Computed values

We ran DD-PBE0 on HSE06 geometries on Cl on O's site next to a vacancy of O in monoclinic ZrO2 (P21/c) (charge +2, spin 1/2, on the O site with 3 Zr at a mean 2.09 Å and the O site with 3 Zr at a mean 2.09 Å, about C1 symmetry, nucleus: Zr with 5 O at 2.02 to 2.14 Å and 1 Cl at 2.43 Å, 3.61 Å from the atom with the most spin) (remark: not checked against measurements; the sign means little, as η is near 1) and found that its CQ(⁹¹Zr) is 52.0 MHz.
When a substitutional Ga impurity at the Hf site next to an O vacancy defect in hafnium zirconate (Pc, no. 7) (polar orthorhombic phase, Hf and Zr in alternate (001) planes, charge +2, spin 1/2, on the O site with 2 Hf and 1 Zr at a mean 2.11 Å, about C1 symmetry, nucleus: Zr with 7 O at 2.02 to 2.32 Å, 2.32 Å from the atom with the most spin) is calculated with DD-PBE0 on HSE06 geometries, the CQ(⁹¹Zr) is -38.6 MHz and the Voronoi spin population of the atom is -0.011 electrons.